DFT results

According to r²SCAN on HSE06 geometries, Feᵢ in monoclinic HfO₂ [P2₁/c, no. 14] (charge +3, spin 3/2, about Ci symmetry) has a net spin magnetization summed over all Fe sites of 2.68 electrons, a net spin magnetization summed over all Hf sites of -0.01 electrons and a net spin magnetization summed over all O sites of 0.33 electrons.

According to r²SCAN on HSE06 geometries, Fe(Si) in beta-Si₃N₄ (charge -1, spin 5/2, about Cs symmetry) has a net spin magnetization summed over all Fe sites of 3.96 electrons, a net spin magnetization summed over all N sites of 0.89 electrons and a net spin magnetization summed over all Si sites of 0.14 electrons.

At the HSE06 hybrid DFT level, Feᵢ in Si (charge 0, spin 1, about Td symmetry) shows a net spin magnetization summed over all Fe sites of 2.32 electrons and a net spin magnetization summed over all Si sites of -0.31 electrons.

According to PBEsol on HSE06 geometries, Fe(Ga)-V(Ga) in GaN (charge -2, spin 3, about C1 symmetry) (remark: not a gapped ground state in this method) has a net spin magnetization summed over all Fe sites of 3.77 electrons, a net spin magnetization summed over all Ga sites of 0.19 electrons and a net spin magnetization summed over all N sites of 2.04 electrons.